## CH3N(CH)CH2CH2N(CH2)CH3 on Al/Co-terminated CoAl(110)
RPBE//rev-vdW-DF2 results
remark: the same calculation in rev-vdW-DF2 missed its lab check; some starts fell apart, so it may be short-lived
formation energy (against CH4(g), NH3(g) and H2(g)): 8.78 eV

## TiO2 (anatase) (101) surface, clean before treatment, with O loss of 3.4 atoms/nm² compensated by 2 F per lost O, surface area of 1.16 nm² per cell
HSE06//r2SCAN+rVV10 results
shift of the vacuum level from the unmodified surface (against the potential deep in the slab): 1.45 eV

## reaction of SiF4 with NH3 in water to give HF and SiF3(NH2), in pure water, 1 M undissociated molecules, continuum solvation only
LC-ωPBE-D3(BJ)/SMD//B3LYP-D4 results
remark: checked against only a few measurements; the continuum hydrates HF too weakly
Gibbs energy of reaction at 25 °C: 36.7 kJ/mol

## Co(0001) carrying one adatom, reaction CoCl2(CO)* → CoCl2(CO)(g) at the added Co atom (originally bonded to 3 Co), surface area of 1.31 nm² per cell
rev-vdW-DF2//r2SCAN+rVV10 results
remark: not checked against measurements; a state may be metastable; another spin state is close in energy
desorption energy of the etch product: 3.61 eV

## Ruddlesden-Popper Sr2TiO4 supercell (4 f.u.) in which Ca replaces 4 of the Sr atoms, lowest arrangement found, stress-free, space group P-421m, the ideal Ruddlesden-Popper cell's axes a ≤ b
DFT-LDA results
remark: the same calculation in r2SCAN+rVV10 missed its lab check
soft-mode frequency along a: 169 cm-1
soft-mode frequency along b: 169 cm-1
soft-mode frequency along c: 190 cm-1
soft-mode share of the ionic permittivity along a: 0.60
soft-mode share of the ionic permittivity along b: 0.60
soft-mode share of the ionic permittivity along c: 0.12

## wz-CoO(0001) with 5.7 bridging OH nm⁻², as a model of the native oxide on cobalt, MoCl5 adsorbed on a full inhibitor layer of acetylacetone (enol) (bound by Hacac + OH* → C5H7O2* + H2O; 2.8 per nm²), less one molecule per cell,, A = 1.40 nm² per cell
transition-state theory on r2SCAN+rVV10 results
remark: not checked against measurements; a surface atom is drawn up, over an unknown barrier; with estimated vibrations
Arrhenius activation energy of molecular desorption (400 °C): 4.50 eV
log10 of the prefactor of molecular desorption in s⁻¹ (400 °C): 17.7
log10 of the rate constant of molecular desorption in s⁻¹ (250 °C): -25.7
log10 of the rate constant of molecular desorption in s⁻¹ (400 °C): -16.0
log10 of the rate constant of molecular desorption in s⁻¹ (550 °C): -9.9

## gas-phase dissociative electron attachment e⁻ + Zn(OMe) → Zn + OCH3⁻
B2GP-PLYP-D3(BJ)//ωB97X-D3(BJ) results
remark: not checked against measurements
thermochemical threshold energy at 0 K: -0.31 eV

## tetragonal rutile stannic oxide, arsenic hopping between interstitial positions, path: the lowest for long-range travel, charge +3
r2SCAN meta-GGA results
remark: depends on the cell's size; a rival form or path lies close; not checked against measurements
lowest principal value of the saddle's elastic dipole less the ground state's orientation average (positive if it expands the crystal): -20.1 eV
middle principal value of the saddle's elastic dipole less the ground state's orientation average (positive if it expands the crystal): 8.1 eV
highest principal value of the saddle's elastic dipole less the ground state's orientation average (positive if it expands the crystal): 19.1 eV